HSE06 on r²SCAN+rVV10 geometries run on rock salt GaN with Be on 12.5% of the cation sites and Ti on 12.5% of the cation sites, stress-free, one quasi-random Ga36Be6Ti6N48 cell (remark: not checked against measurements) finished: highest filled level relative to the wurtzite phase's (aligned at the anions) = -0.07 eV, lowest empty level relative to the wurtzite phase's (aligned at the anions) = -0.06 eV
HSE06 on r²SCAN+rVV10 geometries run on GaN with dual cation substitution by Mg (12.5%) and Sn (12.5%) in the layered-hexagonal (h-BN-type) phase, layers held planar, zero pressure, one Ga36Mg6Sn6N48 SQS (remark: not checked against measurements) finished: highest filled level relative to the wurtzite phase's (aligned at the anions) = 0.36 eV, lowest empty level relative to the wurtzite phase's (aligned at the anions) = 0.18 eV
HSE06 on r²SCAN+rVV10 geometries run on planar-constrained hexagonal h-ZnO with 41.7% of the cations replaced by Ca, zero pressure, one Zn28Ca20O48 SQS (remark: not checked against measurements) finished: highest filled level relative to the wurtzite phase's (aligned at the anions) = 0.20 eV, lowest empty level relative to the wurtzite phase's (aligned at the anions) = 0.07 eV
HSE06 on r²SCAN+rVV10 geometries run on layered hexagonal (held flat) AlN with Mg on 8.33% of the cation sites and V on 4.17% of the cation sites, stress-free, one quasi-random Al42Mg4V2N48 cell (remark: not checked against measurements) finished: highest filled level relative to the wurtzite phase's (aligned at the anions) = 0.98 eV, lowest empty level relative to the wurtzite phase's (aligned at the anions) = -0.41 eV